First-principles data

| formula | symmetry | system | method | remark | result |
|---|---|---|---|---|---|
| zinc blende AlN with Zn on 8.33% of the cation sites and Si on 8.33% of the cation sites | - | stress-free, one quasi-random Al40Zn4Si4N48 cell | HSE06 on r2SCAN+rVV10 geometries | this method missed its lab check | calculated energy band gap (counting any defect levels) 3.40 eV |
| F–Ta pair (neutral atoms, isolated) | - | spin treatment: unrestricted, state: lowest found | scalar-relativistic PBE0 | unlike r2SCAN's | difference between the numbers of majority- and minority-spin electrons at 0.9 Å 2; difference between the numbers of majority- and minority-spin electrons at 1 Å 2; difference between the numbers of majority- and minority-spin electrons at 1.1 Å 2; difference between the numbers of majority- and minority-spin electrons at 1.2 Å 2; difference between the numbers of majority- and minority-spin electrons at 1.3 Å 2; difference between the numbers of majority- and minority-spin electrons at 1.4 Å 2 |
| isolated slab of 6 cation layers cleaved from bulk α-Al₂O₃ (corundum, R-3c) along the (11-20) plane | - | each surface loses 1 O per 36 Å² cell and gains 2 F per O lost, hkl referred to a 4.8 × 4.8 × 13.0 Å cell | r2SCAN+rVV10 | not checked against measurements; the k-mesh can miss a band edge | ionisation energy I (mean of top and bottom faces) 8.08 eV; electron affinity referenced to the mean vacuum level of the two surfaces 2.84 eV; calculated energy band gap (counting any surface states) 5.24 eV |
| unimolecular decomposition of AsO₂(g) to AsO(g) and O(g) | - | - | CCSD(T)//ωB97X-D3(BJ) | not checked against measurements | bond dissociation energy D_0 3.63 eV |
| gas-phase dissociative ionization e⁻ + Si(iBu)F3 → SiF3⁺ + iBu + 2 e⁻ | - | - | ωB97M-V//ωB97X-D3(BJ) | not checked against measurements | thermochemical threshold at 0 K 13.30 eV |
| gas-phase ion-pair formation e⁻ + Ga(NMe2)2 → Ga(NMe2)⁺ + NMe2⁻ + e⁻ | - | - | PBE0-D3(BJ)//ωB97X-D3(BJ) | not checked against measurements | thermochemical threshold at 0 K 7.89 eV |
| [Co(C₆H₅O₇)(H₂O)₃]− in water | - | octahedral, quartet, ligand bound by 1 alcohol OH and 2 carboxyl O, protonated at coordinated alcohol O; ligand, in any protonation state: citrate | ωB97M-V/SMD//B3LYP-D4 with 12 explicit outer waters | - | intrinsic atomic orbital charge summed over the explicit outer waters -0.18 e |
| gas-phase dissociation HNsBu2 → CH3CHNHCH(CH3)CH2CH3 + C2H5 | - | parent molecule: di-sec-butylamine | ωB97M-V//ωB97X-D3(BJ) | not checked against measurements | bond dissociation energy D_0 3.33 eV |
| the gas-phase dissociation Mg(NEt2)(OH) → Mg(NEt2) + OH | - | - | ωB97M-V//ωB97X-D3(BJ) | not checked against measurements | bond dissociation energy D_0 4.79 eV |
| the gas-phase dissociation AlCl2(SMe)⁻ → AlCl2⁻ + SMe | - | - | ωB97M-V//ωB97X-D3(BJ) | not checked against measurements | ΔE of dissociation at 0 K 2.35 eV |
| bare a-InGaZnO₄ | - | etch step HF(g) → F (on 1 Ga) + H (on 1 O) (HF splitting its H-F bond, starting over Ga and O), A = 1.16 nm² per surface cell | HSE06-D3(BJ)//r2SCAN+rVV10 | not checked against measurements; one patch of a glass that a learned potential made | adsorption energy before reaction (negative if bound) -0.45 eV; reaction energy referenced to the separated reactants -1.69 eV |
| dissociation of Sc(CH₃CH(CH₂)CH₃)Cl₂* into ScCl₂* and CH₃CH(CH₂)CH₃* on Al/Sc-terminated Al₃Sc(111) | - | - | harmonic transition-state theory on r2SCAN+rVV10//rev-vdW-DF2 | the same calculation in rev-vdW-DF2 missed its lab check on barriers; an earlier saddle may be higher | 200 °C forward rate constant, log10(k/s⁻¹) 10.4; 300 °C forward rate constant, log10(k/s⁻¹) 10.7; 400 °C forward rate constant, log10(k/s⁻¹) 10.9; log10 of the site-normalized backward rate constant in s⁻¹ at unit coverages, 300 °C 12.1 |
| dissociation of gaseous HfF₃(OH)⁻ into HfF₃ and OH⁻ | - | - | ωB97M-V//ωB97X-D3(BJ) | not checked against measurements | ΔE of dissociation at 0 K 4.10 eV |
| Hf(OiPr)4 adsorbed on TiN(111), with a full layer of O in the places of the next N | - | not dissociated, surface concentration 0.68E14 cm-2 | r2SCAN+rVV10 | an idealized termination; at best metastable, as a reacted form is lower in r2SCAN+rVV10; a bond of the surface opens | shortest Hf-O bond length between adsorbate and surface 2.60 Å; shortest O-Ti bond length between adsorbate and surface 1.89 Å; largest Hf-O bond length change upon adsorption 0.225 Å; largest C-O bond length change upon adsorption 0.071 Å; largest Δd(C-C) on adsorption -0.010 Å |
| RuAl | Pm-3m | Ag on Ru's site, rich limits set by the pure elements or spontaneous vacancies, ignoring other compounds | optB86b-vdW on r2SCAN geometries | not checked against measurements | Ag impurity formation energy in the Ru-rich limit, referenced to bulk Ag 0.51 eV; Ag impurity formation energy in the Al-rich limit, referenced to bulk Ag -0.74 eV |
| SrMgIn3 | I-4m2 | r2SCAN structure | r²SCAN | - | a-axis ρ₀λ figure of merit in the constant-mean-free-path approximation 20.8 ×10⁻¹⁶ Ω m²; ρ₀λ product along c (constant mean free path approximation) 45.3 ×10⁻¹⁶ Ω m²; ρ0λ from the directionally averaged conductivity in the constant-mean-free-path approximation 25.4 ×10⁻¹⁶ Ω m² |
| aluminum adatom on the (110) face of fcc aluminum | - | bigger slab supercell, 160 atomic sites, without reconstruction | GGA-PBEsol | not checked against measurements; this ideal face wouldn't be stable in equilibrium | formation energy relative to the bulk 0.20 eV |
| SnO₂ (rutile, P4₂/mnm, clean (110) surface) | - | reaction Sn* + Htfac(g) → Sn(tfac)* + H* (on O) (tfac = trifluoroacetylacetonate) at a top Sn atom (originally bonded to 5 O), A = 1.29 nm² per surface cell | ωB97M-V//r2SCAN+rVV10 | not checked against measurements; sensitive to the slab's thickness | energy change on ligand uptake -3.41 eV |
| surface-bound SiHCH₃ on IrSi (011) in the b < a < c axis setting, Si-terminated | - | - | rev-vdW-DF2 | - | net QTAIM charge on the adsorbate 0.78 e; ΔΦ_ads at an area of 1.57 nm² per adsorbate -0.22 eV; maximum harmonic vibrational wavenumber of the adsorbate 3017 cm^-1 |
| adsorbed CCCCC on Ni/Si-terminated NiSi(111) | - | - | rev-vdW-DF2 | the surface itself rearranges | net QTAIM charge on the adsorbate -4.72 e; ΔΦ_ads at an area of 1.16 nm² per adsorbate -0.06 eV; maximum harmonic vibrational wavenumber of the adsorbate 1264 cm^-1 |
| the reaction Ru(EtCp)(dmpd)* → Ru(CH3C(CH)CHC(CH2)CH3)(EtCp)* + H* on Ru(0001) precovered with 7.5 NH per nm² | - | 1.59 nm² cell, dmpd: 2,4-dimethylpentadienyl | r2SCAN+rVV10//rev-vdW-DF2 | the same calculation in rev-vdW-DF2 missed its lab check on clean surfaces' barriers; any barrier to entering the layer is left out | energy of the activated complex relative to the reactant in the gas phase -0.63 eV |
| Al-doped polar orthorhombic HfO₂ (Pca2₁) with Al on 6.25% of cation sites and charge-compensating vacancies on 1.56% of O sites | - | (001) film, biaxial strain ε = -2%, one quasi-random cation arrangement in a Hf₃₀Al₂O₆₃ cell | r2SCAN+rVV10 | - | average Born effective charge of Al 3.37 e; average Born effective charge of Hf 5.16 e; average Born effective charge of O -2.56 e |
| pristine (0001) facet of Co | - | ordered monolayer of the alkyne C14H26 (R-C≡CH → RCC* + ½ H2, R = dodecyl), areal density 3.81 nm⁻², 1-molecule supercell | BEEF-vdW on rev-vdW-DF2 geometries | this kind of calculation missed its lab check; such changes were mostly too negative | work function shift relative to the uncoated surface -1.01 eV |
| Cu–Ga pair (neutral atoms, isolated) | - | lowest electronic state found, interaction energy divided by the bare nuclear Coulomb repulsion | scalar-relativistic r2SCAN | not checked against measurements | φ(r = 0.25 Å) 0.179; φ(r = 0.3 Å) 0.141; φ(r = 0.35 Å) 0.111; φ(r = 0.4 Å) 0.0853; φ(r = 0.45 Å) 0.0667; φ(r = 0.5 Å) 0.0533 |
| Mg and Ta co-doped wurtzite AlN (4.17% and 2.08% of cation sites, respectively) | - | zero pressure, single Al₄₅Mg₂TaN₄₈ SQS realization, lowest switching path found with all atoms free to move independently, 48 f.u. | HSE06 on r2SCAN+rVV10 geometries | - | calculated energy band gap (at the transition state) 4.08 eV |
| scandium-doped wurtzite GaN (16.7% of cation sites) | - | (0001) film, -2% biaxial strain, Ga₄₀Sc₈N₄₈ SQS cell, homogeneous polarization switching via the h-BN-like structure | r²SCAN | not checked against measurements | ferroelectric switching barrier 550.9 meV per formula unit; ΔE between final and initial polarization states, E_final − E_initial, with dopants kept on their original sites 0.6 meV per formula unit |
| B82-Zr₂Al | P6₃/mmc | relaxed using the r2SCAN functional | r2SCAN+SOC + Boltzmann transport with a constant mean free path | not checked against measurements | Δρ⊥/ρ0 (orbital, averaged over three axes, Bλ = 100 T·nm) 1.0 %; Δρ⊥/ρ0 (orbital, averaged over three axes, Bλ = 1000 T·nm) 32 %; longitudinal orbital magnetoresistance Δρ/ρ at Bℓ = 100 T nm, averaged over three axes 0.27 %; longitudinal orbital magnetoresistance Δρ/ρ at Bℓ = 1000 T nm, averaged over three axes 8.3 % |
| the aqueous reaction H2SO4 + Si(OH)3(OSi(OH)3) → Si(OH)3(OS(O)2(OH)) + Si(OH)4 | - | undissociated molecules at 1 mol/L in pure water, no explicit solvent | LC-ωPBE-D3(BJ)/SMD//B3LYP-D4 | checked against only a few measurements | free-energy change ΔG from reactants to products at 25 °C 14.8 kJ mol⁻¹ |
| clean (111) surface of copper | - | reaction CoCp2 → C10H9Co* + H* (by C-H scission; CoCp2 = bis(cyclopentadienyl)cobalt) at a full inhibitor layer of acetylacetone (enol) (bound by Hacac → C5H7O2* + ½ H2; 2.7 per nm²), lateral cell area 1.48 nm², under 10 Pa of gas | transition-state theory on optB88-vdW//r2SCAN+rVV10 | not checked against measurements; the inhibitors move aside, over an unknown barrier; with estimated vibrations | Arrhenius activation energy Ea with the adsorbed state as initial state, T = 250 °C 1.68 eV; log10 of the rate constant from the adsorbed state in s⁻¹ at 250 °C -5.0; log10 of the reverse rate constant in s⁻¹ at 250 °C 3.9; log10 of the reaction probability per impingement at T = 250 °C -13.8 |
| unimolecular decomposition of IrH(CO)₃(g) to Ir(CO)₃(g) and H(g) | - | - | ωB97M-V//ωB97X-D3(BJ) | not checked against measurements | bond dissociation energy D_0 3.41 eV |
| diamond cubic Si | Fd-3m | (Nᵢ–Oᵢ) defect complex, charge -1, Cs symmetry, atom: the defect's O, with 2 Si as neighbours | r²SCAN | - | Si-O-Si angle 143 degrees |
| oxygen vacancy (V_O) close to the interface between amorphous HfO₂ and amorphous InGaZn₄O₇ | - | d_int = 1.8 Å (in a-InGaZn₄O₇, from interface #1) | HSE | one site in one model; shallow levels aren't counted; a lower structure may be missing | equilibrium charge state over the entire bandgap of amorphous InGaZn₄O₇ 2 e |